Simulation summary

1T-SnSe2 by GW (G0W0 from PBE) → calculated Eg 1.15 eV; vs measured: band gap = 1.02 eV
NbSnS4 (C2/m, no. 12) by DFT-PBE (remark: doubtful: it includes the strain energy of another functional's geometry) → E_f -0.64 eV/atom
In4Ga2P3As3 (Cm, no. 8), +3% isotropic strain within the (001) plane by PET-OMat-S+D3(BJ) (machine-learned potential) → mean atomic volume 26.2 A^3/atom
HfZr4C2N3 (R-3m, no. 166) by DFT-PBE → mean atomic volume 12.4 A^3/atom
Sr2SnTiO6 (P4/mmm), at 3 GPa by PET-OMAD-S (machine-learned potential) → mean atomic volume 12.4 A^3/atom
Mg3CuO4 (Cm, no. 8) by MACE-MPA-0 (machine-learned potential) → bulk modulus K 129 GPa
HfNiAl2 (I4/mmm), at 4.5 GPa by DFT-PBEsol → N(E) within ~0.2 eV of EF 0.625 states/eV per atom
AlN (F-43m) by DFT-PBEsol → bulk modulus K 202 GPa; vs measured: AlN (wurtzite, P63mc): bulk modulus = 210 GPa (300 K)
ordered CsGeCl1.5Br1.5 (Cm, no. 8), pressure: 2 GPa by DFT-PBEsol → maximum first-shell bond length around bromine 2.636 Å, volumetric strain -8.897 %
wurtzite CdS, strained +4.5% in shear between [11-20] and [0001] by PBE+D3(BJ) → me* 0.12 m0; vs measured: unstrained CdS (hexagonal, P63mc): electron mass = 0.21 m_e
GaAl2AsSb2 (Imm2, no. 44), pressure: 1.5 GPa by HSE06@PBE → calculated direct band gap 1.308 eV
ordered CsGeBr1.5I1.5 (Cm, no. 8), -3.6% isotropic strain within the (001) plane by GLLB-SC → hole effective mass mh* harmonically averaged over directions 0.126 m0